amorphous InGaZnO4 of low density (4.75 g/cm³), Ga atom (bonded to 4 O; 3.59 Å from the defect) at interstitial H (charge -1; as H on metal; nearest metals Ga at 1.6 Å, Ga at 3.3 Å, Zn at 3.5 Å, Zn at 3.5 Å and Ga at 3.6 Å) by HSE06 on r2SCAN geometries (remark: such values missed their lab check; a learned potential made the glass; usually not the lowest form at this charge; includes a lasting rearrangement of the glass) -> quadrupole coupling C_Q of ⁷¹Ga -18.3 MHz
reaction of the F⁻ anion with the silicon nitride model compound SiF₃-N(SiH₃)₂ to break the Si–N bond under aqueous conditions, 3 further explicit waters, etchant at 1 mol/L, associative path by r2SCAN-D4/SMD//B3LYP-D4 (remark: this method missed its lab check; no saddle was found, so a constrained structure stands in for it; in ωB97M-V/SMD it lies below a neighboring minimum, so is no barrier from that side) -> Gibbs energy of the first transition state relative to the separated reactants (Si-F forms, 25 °C) 29.6 kJ/mol
SiH₃ adsorbed on O-precovered Ru(0001) with 5.9 O atoms per nm², 1.02 nm² cell by rev-vdW-DF2 -> shortest bond from adsorbate Si to surface Ru 2.34 Å, shortest bond from adsorbate H to surface Ru 1.73 Å, longest Si-H bond length within the adsorbate 1.75 Å
Nb2SnC MAX phase [P63/mmc], averaged over orientations, single crystal with fully diffuse surfaces by r2SCAN + a Boltzmann size-effect model (remark: not checked against measurements; its bulk resistivity comes from a calculation that missed its lab check) -> thin-film resistivity at 295 K (5 nm thick) 32.1 μΩ cm, thin-film resistivity at 295 K (10 nm thick) 25.7 μΩ cm, thin-film resistivity at 295 K (20 nm thick) 22.4 μΩ cm, thin-film resistivity at 295 K (50 nm thick) 20.6 μΩ cm
baddeleyite-type HfO₂, P_O, on the O site with 3 Hf neighbours at a mean 2.08 Å, net spin 0 μB at charge +3 and 1 μB at charge +2, in a metastable form at charge +3 by r²SCAN (remark: it has rearranged away from the named sites; one charge is never the lowest (negative U); one vibration describes it poorly; the host also self-traps holes; such barriers missed their lab check, and real ones can be far lower) -> classical capture barrier from the configuration-coordinate curves (hole capture at charge +2) 0.06 eV, Marcus capture barrier (hole capture at charge +2) 0.04 eV
cubic Rh [Fm-3m], decohesion at a (111) layer of magnesium atoms substituting for rhodium, 4.0 Mg per nm² or 1 per 4 primitive cells of the plane, neutral cell, cut between atomic planes 2.19 Å apart by r²SCAN (remark: not checked against measurements) -> change in the rigid work of separation per Mg atom (from the pure crystal's) -0.27 eV, peak traction (in rigid separation) 32.3 GPa, relative change in the peak traction (from the pure crystal's) -6.4 %
gaseous Nb(NH2)2⁻, triplet, anion of: diamidoniobium by ωB97X-D3(BJ) -> Nb-N distance (center to ligand) 2.014 Å, N-Nb-N angle 146 degrees
reaction IrO(Cp)* → Ir(Cp)* + O* on Ir(211) by harmonic transition-state theory on optB88-vdW//rev-vdW-DF2 (remark: the same calculation in rev-vdW-DF2 missed its lab check on barriers) -> log10 of the forward rate constant in s⁻¹ (200 °C) 9.3, log10 of the forward rate constant in s⁻¹ (300 °C) 9.9, log10 of the forward rate constant in s⁻¹ (400 °C) 10.3, log10 of the backward rate constant in s⁻¹ (300 °C, per site at unit coverages) 1.6
near-interface oxygen vacancy in a-SiO₂/a-InGaZnO₄, structural model 2, 3.2 Å into the amorphous InGaZnO4 from interface 1, at a site bonded to 2 Ga + 1 Zn by TASK (remark: one site in one model; a metastable level in HSE06; not converged with the cell's size; the same calculation in HSE06 missed its lab check) -> transition level above valence band of amorphous InGaZnO4 (+1/0) 1.22 eV
gaseous WCl5(AsH3), name: (arsine)pentachlorotungsten by B2GP-PLYP-D3(BJ)//ωB97X-D3(BJ) (remark: not checked against measurements) -> vertical ionization energy 8.03 eV, adiabatic ionization energy 7.87 eV, vertical electron affinity 2.93 eV, adiabatic electron affinity 3.20 eV
an extra W atom in amorphous W2C, relaxed from the largest voids, mean over sites by r²SCAN (remark: not checked against measurements; a learned potential made the glass; the glass settled further at some sites) -> solution energy (against bulk W) 1.11 eV
In-Ga-Zn oxide (amorphous, 2:1:1 metal atomic ratio), O atom (bonded to 3 In and 1 Zn at 1.96 to 2.30 Å), defect-free, quenched sample 4 by r²SCAN (remark: such values missed their lab check; a learned potential made the glass) -> quadrupole coupling C_Q of ¹⁷O -2.25 MHz, field-gradient asymmetry η 0.30
hexagonal SiC [P6₃mc], 4H polytype, in shear on (0001) along [2-1-10], other stresses relaxed by r²SCAN -> true shear stress (at 21% shear strain) 29.8 GPa, true shear stress (at 24.5% shear strain) 32.6 GPa, true shear stress (at 28% shear strain) 34.5 GPa, true shear stress (at 31.5% shear strain) 35.3 GPa, true shear stress (at 33.2% shear strain) 35.3 GPa, true shear stress (at 34.1% shear strain) 35.2 GPa
V2N [P-31m], interstitial H, another low site, H next to 6 V and 2 N, 1.96 Å from the nearest ideal V site by r²SCAN (remark: not checked against measurements) -> relative energy (above r2SCAN's most stable site, which has H next to 6 V and 2 N; without zero-point energy) 0.05 eV
TiC [Fm-3m], (311) surface, 15.7 Å slab, relaxed in the 1×1 cell, cut between atomic planes 0.65 Å apart, with C outermost on one side and Ti on the other, on the side cut with C outermost, for the C atom 0.43 Å below the outermost atom by r²SCAN (remark: may depend on the slab's thickness; r2SCAN probably overstates the clean faces' magnetism) -> outward displacement from the bulk site 0.50 Å, lateral displacement from the bulk site 0.08 Å, Bader charge -1.27 e, shortest C-C distance 1.356 Å, atomic magnetic moment 0.00 μB
the reaction Ta(N(CH3)2)5(g) + 4 [Al(CH3)2Cl]2(g) + 2 H2(g) → Al3Ta(s) + Al(CH3)3(g) + 4 Al(CH3)Cl2(g) + 5 CH3NCH2(g) + 9 CH4(g) by ωB97M-V with measured sublimation enthalpies and rev-vdW-DF2's formation energy of the solid (remark: this method missed its lab check) -> reaction enthalpy at 298 K 5.99 eV
tetragonal Zr₂Si [I4/mcm], off-center O_Si by LAK + defect scattering theory (remark: not checked against measurements) -> residual resistivity in the dilute limit (averaged over directions) 37.2 μΩ cm per at.%
electron-impact ion-pair formation from gas-phase AsH₂(SiH₃) giving rearranged AsH(SiH₃)⁺ and H⁻ by r2SCAN-D4//ωB97X-D3(BJ) (remark: not checked against measurements) -> thermochemical threshold energy at 0 K 10.48 eV
isolated neutral Kr–W diatomic system, lowest electronic state found by scalar-relativistic r2SCAN -> energy of the next electron configuration found above the lowest (2 Å apart) 0.36 eV, energy of the next electron configuration found above the lowest (2.2 Å apart) 0.15 eV, energy of the next electron configuration found above the lowest (2.4 Å apart) 0.50 eV, energy of the next electron configuration found above the lowest (2.6 Å apart) 0.69 eV, energy of the next electron configuration found above the lowest (2.8 Å apart) 0.77 eV, energy of the next electron configuration found above the lowest (3 Å apart) 0.77 eV
model native oxide of W: a-WO₃, 4.1 OH nm⁻², reaction O-H* + MoO2Cl2 → O-MoO2Cl* + HCl at a full inhibitor layer of acetic acid (bound by AcOH + OH* → C2H3O2* + H2O; 3.4 per nm²), less one molecule per cell,, 1.46 nm² cell, gas at 10 Pa by transition-state theory on rev-vdW-DF2//r2SCAN+rVV10 (remark: not checked against measurements; one patch of a glass that a learned potential made; with estimated vibrations) -> Arrhenius activation energy of the reaction from the adsorbed state (400 °C) 0.89 eV, log10 of the rate constant of the reaction from the adsorbed state in s⁻¹ (400 °C) 6.6, log10 of the reverse rate constant in s⁻¹ (400 °C) 11.1, log10 of the reaction probability per collision (400 °C) -6.4
isolated neutral Ne–V diatomic system, lowest electronic state found, relative to the separate atoms by scalar-relativistic ωB97M-V (remark: not checked against measurements) -> interaction energy (0.9 Å apart) 69.27 eV, interaction energy (1 Å apart) 46.36 eV, interaction energy (1.1 Å apart) 30.30 eV, interaction energy (1.2 Å apart) 19.32 eV, interaction energy (1.3 Å apart) 12.19 eV, interaction energy (1.4 Å apart) 7.695 eV
4-layer WSe₂ with AbA BcB CaC AbA stacking, sites lettered from the bottom, anions in capitals, doped by two symmetric gates, carriers at 300 K, atoms held fixed, steps are vacuum above minus below, each extrapolated to the plane midway between the outermost atoms by r2SCAN+rVV10 (remark: this method missed its lab check) -> electrostatic potential step with 3×10¹³ electrons per cm² -17.6 mV
beta-Si₃N₄, Irᵢ, net spin 0 μB at charge -1 and 1 μB at charge -2 by HSE (remark: one charge is never the lowest (negative U)) -> transition level above valence band (-1/-2) 4.95 eV, transition level below conduction band (-1/-2) 0.81 eV
orthorhombic Si₂N₂O [Cmc2₁], (N_O–V_O) defect complex, charge 0, spin 1/2, about Cs symmetry, nucleus: N with 3 Si at 1.72 to 1.75 Å, 2.62 Å from the atom with the most spin, mean of 2 alike by HSE -> isotropic ¹⁴N hyperfine coupling a 8.89 MHz, axial ¹⁴N hyperfine coupling b (A∥ = a + 2b) 3.20 MHz, quadrupole coupling eQVzz/h of ¹⁴N -1.95 MHz, field-gradient asymmetry η 0.33, net spin on the atom (in its Voronoi cell) 0.056 electrons, net s spin on the atom (in its PAW sphere) 0.004 electrons